{"compound": "orthorhombic ditantalum pentoxide (010) surface", "space_group": "Cmmm, no. 65", "system": "13.1 Å thin film", "method": "PBEsol", "valence band maximum below the vacuum level [eV]": 5.67}
{"compound": "monoclinic SnSiO4", "space_group": "C2, no. 5", "method": "SevenNet-0 (machine-learned potential)", "formation energy per atom [eV/atom]": -2.07}